Calculated properties

| Compound | Space group | Case | Method | Theoretical VBM–CBM gap [eV] |
|---|---|---|---|---|
| Sr₂AsI | R3̄m | (112̄0) surface, thickness t = 18.2 Å | r²SCAN | 1.5 |
| AlVO₄ | Cmcm | (110) surface, thickness t = 9.1 Å | TASK | 1.8 |
| Mg₂SnGe₃O₆ | Cm | - | GGA-PBEsol | 1.7 |
| Hf₂Sb | I4/mmm | (001) surface, thickness t = 4.7 Å | HSEsol | 0.0 |
| CsHg₂TlTeSe₃ | P1 | - | HSE | 2.0 |
| AgInBi | Immm | (001) surface, 11.7 Å film | HISS | 0.0 |
| Tl₃AsSeS₂ | Cm | - | r²SCAN | 1.3 |
| LuZn₂ | Imma | - | HSE | 0.0 |
| BeHg₄Te₅ | Cm | - | GGA-PBEsol | 0.0 |
| BeCd₃Te₄ | P4̄3m | - | HSE | 2.1 |
| Ag5Se | P-62m | (10-10) surface, 4.4 Å film | DFT-LDA | 0.0 |
| Gd₃GaO | Pm3̄m | - | HSE | 0.0 |
| BaSO4 | Pnma | (100) surface, 13.3 Å film | GGA-PBEsol | 4.5 |
| LaCN₂F | Cmcm | (100) surface, thickness t = 3.8 Å | r²SCAN | 3.8 |
| orthorhombic BiVO₄ | - | (010) surface, thickness t = 11.9 Å | HSE | 4.0 |
| Mg₃Hg₂Se₅ | I4̄m2 | - | r2SCAN+rVV10 | 1.0 |